Sc3Au2Zn3 in P-62m by HSE12s -> theoretical bandgap 0.0 eV
BaZnOTe in Cmcm by PET-MAD-S 1.6+D3(BJ) (machine-learned potential) (remark: without LO-TO splitting) -> ω_max(Γ) 581 cm-1
Y3NiLi2Al3 in P-62m by MACE-MPA-0 (machine-learned potential) (remark: without LO-TO splitting) -> ω_max(Γ) 356 cm-1
SrCa3Cu in Pm-3m by GGA-PBEsol -> lowest zone-centre optic mode frequency (negative when imaginary) 49.83 cm-1, EPC constant λ 0.121, mean free path of electrons at room temperature 17.11 nm